DFT results

Formula & Case & Functional & Remark & E$_{b}$ (positive = bound) vs. 2 isolated interstitial H atoms 2.1 Å into a-Al$_{2}$O$_{3}$, E$_{F}$ at the CBM of a-Al$_{2}$O$_{3}$ [eV] \\
\hline
O vacancy with 2 added H atoms near the amorphous Al$_{2}$O$_{3}$/amorphous SiO$_{2}$ interface & 2.6 angstroms inside the Al$_{2}$O$_{3}$ (amorphous) from interface 1 & r²SCAN & one site in one model; not checked against measurements & 0.02 \\